| Formula | Symmetry | System | Method | Result |
|---|---|---|---|---|
| H4NF phase I | - | S_N, 1 of 6 replaced | DFT (LDA) | unit-cell parameter a 4.490 Å; cell length c 7.348 Å; average distance from the dopant site to its 4 nearest neighbors 1.642 Å; relative change in volume per atom 11.44 % |
| hcp Mg | P6_3/mmc | Si_Mg, 4.17% Si substitution | DFT-PBEsol | unit-cell parameter a 3.146 Å; cell length c 5.130 Å; average distance from the dopant site to its 12 nearest neighbors 3.080 Å; relative change in volume per atom -2.241 % |